Simulation summary

| Compound | Symmetry | Functional | Formation energy [eV/atom] | experiment |
|---|---|---|---|---|
| Cd2 S1 Se7 Si3 | #8 | r²SCAN | -0.61 | - |
| Lu3 Na1 O12 Rb4 Ta2 | #3 | r2SCANh | -2.93 | - |
| Hg1 Se3 Sn2 | #15 | r2SCAN+rVV10 | -0.37 | - |
| Cu1 I1 Se1 Te1 | #14 | r2SCAN+rVV10 | -0.16 | - |
| YSb | F-43m | r2SCAN+rVV10 | -0.80 | YSb (NaCl type, Fm-3m): formation enthalpy -50 kcal/mol |
| Bi1 Na3 Nd1 | #129 | BEEF-vdW | -0.27 | - |
| Ag1 B4 Ba4 Li2 Na1 S12 | #7 | HSE | -1.30 | - |
| Mo3 Rb2 Se3 Te3 W3 | #174 | r²SCAN | -0.62 | - |
| Cd1 Cu1 Sc1 Te4 Tl2 | #8 | r²SCAN | -0.67 | - |
| CaBiTe4 | P-3m1 | r²SCAN | -0.71 | - |
| Cu2 Te4 Ti1 Zn1 | #144 | r²SCAN | -0.51 | - |
| Co1 Cu1 Te2 | #164 | r²SCAN | -0.02 | - |
| RbMgAlP2 | P2/m | HSE | -0.74 | - |
| LaBiO4 | C2/c | r²SCAN | -2.16 | - |
| Cu1 Rb2 Ta1 Te4 | #70 | r²SCAN | -0.79 | - |
| α-copper gallium oxide | - | r2SCAN+D4 | -1.54 | - |
| Cr1 Fe1 O4 Rh1 | #74 | r2SCAN+U | -1.66 | - |
| S2 Se1 Zn3 | #44 | r²SCAN | -0.93 | - |
| SnTe2S8O18F6 | P-1 | HSE06+D3 | -1.32 | - |
| O6 U1 W1 | #4 | r2SCAN+U | -2.75 | - |
| layered perovskite Sr2RuO4 | I4/mmm | r²SCAN | -2.35 | - |
| Ca2 Rh1 Sm1 | #156 | r²SCAN | -0.31 | - |
| Mg2 Na1 O12 Pb2 V3 | #142 | r2SCAN+U | -2.41 | - |
| B4 C2 Lu1 Ni4 Sc1 | #123 | r²SCAN | -0.54 | - |
| huntite-type yttrium gallium borate | #155 | r2SCAN+rVV10 | -2.65 | - |
| RbSr2BiO5 | Immm | r²SCAN | -2.11 | - |
| Ag4 In2 Mg5 Zr1 | #123 | r²SCAN | -0.23 | - |
| ZrAl3C3 | P63/mmc | GGA-PBEsol | -0.35 | - |
| Pd1 Pt2 Zr1 | #123 | r²SCAN | -1.04 | - |
| Sb4 Sr3 Zn3 | #220 | r²SCAN | -0.75 | - |
| Cu2 In2 O5 | #33 | r2SCAN+U | -1.43 | - |
| N5 O1 V6 | #189 | r²SCAN | -1.48 | - |